According to BEEF-vdW, LaAgZnAl2 in Imm2 has a computed energy gap of 0.00 eV.